| compound | system | method | remark | result |
|---|---|---|---|---|
| bare W(110) slab | reaction [C4H9S]* + HfCp(OMe)3 → OMe* + [C4H9S]Hf(C5H5)(OMe)2 (HfCp(OMe)3 = (cyclopentadienyl)trimethoxohafnium) at a full inhibitor layer of butanethiol (bound by BuSH → C4H9S* + ½ H2; 6.1 per nm²), supercell area 1.48 nm², p_gas = 10 Pa | transition-state theory on rev-vdW-DF2//r²SCAN+rVV10 | not checked against measurements; an inhibitor lifts off the surface, over an unknown barrier; from a constrained structure, not a true saddle; with estimated vibrations | log10 of the forward rate constant from the adsorbed state (s⁻¹) at 250 °C -59.7 |
| amorphous HfO₂ surface with an OH density of 6.7 nm⁻² | reaction O-H* + HfCpCl3 → O-HfCl3* + CpH (HfCpCl3 = trichloro(cyclopentadienyl)hafnium) at a full inhibitor layer of butanethiol (bound by BuSH + OH* → C4H9S* + H2O; 3.3 per nm²), less one molecule per cell,, supercell area 1.19 nm², p_gas = 10 Pa | transition-state theory on HSE06-D3(BJ)//r²SCAN+rVV10 | not checked against measurements; one patch of a glass that a learned potential made; with estimated vibrations | log10 of the forward rate constant from the adsorbed state (s⁻¹) at 250 °C -3.3 |
| bare Cu(111) slab | reaction HfCp2Me2 → C12H15Hf* + H* (by C-H scission; HfCp2Me2 = bis(cyclopentadienyl)dimethylhafnium), supercell area 0.88 nm², p_gas = 10 Pa | transition-state theory on optB88-vdW//r²SCAN+rVV10 | r2SCAN+rVV10 missed its lab check on sticking probabilities | log10 of the forward rate constant from the adsorbed state (s⁻¹) at 250 °C 1.2; lg(k_rev/s⁻¹), T = 250 °C 5.3; log10 of the reactive sticking coefficient at 250 °C -8.5 |
| pristine (100) surface of TiN | reaction SiMe2(nOct)(NMe2) → SiMe2(nOct)* + NMe2* (SiMe2(nOct)(NMe2) = (dimethylamino)dimethyl(octyl)silane), supercell area 1.78 nm², p_gas = 10 Pa | transition-state theory on rev-vdW-DF2//r²SCAN+rVV10 | this method missed its lab check on sticking probabilities; crowded by its periodic images; with estimated vibrations | log10 of the forward rate constant from the adsorbed state (s⁻¹) at 250 °C -1.3 |
| distorted bare cubic TaN(100) surface | reaction [C4H12NSi]* + Hf(NMe2)4 → NMe2* + [C4H12NSi]Hf(NMe2)3* (Hf(NMe2)4 = tetrakis(dimethylamido)hafnium) at a full inhibitor layer of bis(dimethylamino)dimethylsilane (bound by SiMe2(NMe2)2 → SiC4H12N* + C2H6N*; 1.3 per nm²), supercell area 1.54 nm², p_gas = 10 Pa | transition-state theory on optB88-vdW//r²SCAN+rVV10 | not checked against measurements; from a constrained structure, not a true saddle; its electronic state is in doubt; the ideal slab's distortion is peculiar to this cell; with estimated vibrations | log10 of the forward rate constant from the adsorbed state (s⁻¹) at 250 °C -26.8 |
| Si(100)-(2×1), with one NH2 and one H on each dimer, and every NH2 on the same side of the row | reaction N-H* + MoO2Cl2 → N-MoOCl2(OH)*, 1.18 nm² cell, gas at 10 Pa | transition-state theory on rev-vdW-DF2//r²SCAN+rVV10 | this method missed its lab check on sticking probabilities; a spin crossing wasn't calculated; other bonds change too; the saddle may be that of another motion | log10 of the forward rate constant from the adsorbed state (s⁻¹) at 250 °C 8.0 |
| amorphous Si3N4 with 4.3 NH2 and 4.3 NH per nm², carrying the product of N-H* + Ru(EtCp)(NC4H4) → N-Ru(EtCp)* + pyrrole | reaction Ru(EtCp)* + H2 → RuH* + EtCpH, supercell area 1.16 nm², p_gas = 10 Pa | transition-state theory on optB88-vdW//r²SCAN+rVV10 | not checked against measurements; a lower path may exist; its edge-sharing tetrahedra may be unusually reactive; one patch of a glass that a learned potential made; the precursor's own reaction is doubtful; the saddle covers only part of the step; the slab has a lower form; with estimated vibrations | log10 of the forward rate constant from the adsorbed state (s⁻¹) at 250 °C 1.6 |
| bare Ru(0001) slab | reaction Ru(tmm)(CO)3 → Ru(tmm)(CO)2* + CO* (Ru(tmm)(CO)3 = tricarbonyl(trimethylenemethane)ruthenium) at a full inhibitor layer of (tert-butyl)(dimethylamino)dimethylsilane (bound by SiMe2(tBu)(NMe2) → SiC8H20N* + ½ H2; 1.9 per nm²), supercell area 1.57 nm², p_gas = 10 Pa | transition-state theory on optB88-vdW//r²SCAN+rVV10 | not checked against measurements; from a constrained structure, not a true saddle; the inhibitors move aside, over an unknown barrier; the rate leaves out the wait in a deeper state, so may be far too fast; the top may be a constrained point on the way into the layer; with estimated vibrations | log10 of the forward rate constant from the adsorbed state (s⁻¹) at 250 °C -1.3 |
| amorphous Al2O3 with 7.2 OH per nm² | reaction [C6H5N]H* + InCp → [C6H5N]In* + CpH (InCp = (cyclopentadienyl)indium) at a full inhibitor layer of aniline (bound by aniline + OH* → C6H6N* + H2O; 4.5 per nm²), less one molecule per cell,, 1.11 nm² cell, gas at 10 Pa | transition-state theory on optB88-vdW//r²SCAN+rVV10 | not checked against measurements; one patch of a glass that a learned potential made; the slab has a lower form; with estimated vibrations | log10 of the forward rate constant from the adsorbed state (s⁻¹) at 250 °C 0.8 |
| amorphous SiO2 with 4.1 OH per nm² | reaction O-H* + MoO2Cl2 → O-MoO2Cl* + HCl at a full inhibitor layer of phenylphosphonic acid (bound by PhPO3H2 + OH* → PC6H6O3* + H2O; 3.4 per nm²), 1.45 nm² cell, gas at 10 Pa | transition-state theory on ωB97M-V//r²SCAN+rVV10 | not checked against measurements; a higher saddle may lie on the way; a surface atom is drawn up, over an unknown barrier; an unconfirmed saddle; one patch of a glass that a learned potential made; the slab has a lower form; with estimated vibrations | log10 of the forward rate constant from the adsorbed state (s⁻¹) at 400 °C -4.8 |
| a-MoO₃ surface (4.1 OH nm⁻²) representing the native oxide of molybdenum | reaction O-[C5H5N]* + MoO2Cl2 → O-MoOCl2(O[C5H5N])* at a full inhibitor layer of pyridine (bound by pyridine → C5H4N* + H*; 2.0 per nm²), less one molecule per cell,, supercell area 1.46 nm², p_gas = 10 Pa | transition-state theory on optB88-vdW//r²SCAN+rVV10 | not checked against measurements; a lower path may exist; a structure isn't fully relaxed; from a constrained structure, not a true saddle; its electronic state is in doubt; one patch of a glass that a learned potential made; with estimated vibrations | log10 of the forward rate constant from the adsorbed state (s⁻¹) at 400 °C -5.8 |
| hydroxylated monoclinic ZrO2(-111), with 4.5 bridging OH per nm², carrying the product of O-H* + Ru(cymene)(chd) → O-Ru(cymene)(chd·H)* | reaction Ru(cymene)(chd·H)* + H2 → Ru(chd·H)(H2)* + cymene (with the co-reactant's H-H bond parted), supercell area 1.33 nm², p_gas = 10 Pa | transition-state theory on rev-vdW-DF2//r²SCAN+rVV10 | not checked against measurements; a higher saddle may lie on the way; a lower path may exist; the saddle covers only part of the step | log10 of the forward rate constant from the adsorbed state (s⁻¹) at 250 °C 5.8 |
| pristine (110) surface of NiAl | reaction Hf(NMe2)4 → C8H23HfN4* + H* (by C-H scission; Hf(NMe2)4 = tetrakis(dimethylamido)hafnium) at a full inhibitor layer of butanethiol (bound by BuSH → C4H9S* + ½ H2; 6.5 per nm²), less one molecule per cell,, supercell area 0.92 nm², p_gas = 10 Pa | transition-state theory on optB88-vdW//r²SCAN+rVV10 | not checked against measurements; a lower path may exist; a surface atom is drawn up, over an unknown barrier; from a constrained structure, not a true saddle; the reference layer relaxed to a lower form; with estimated vibrations | log10 of the forward rate constant from the adsorbed state (s⁻¹) at 250 °C -33.6 |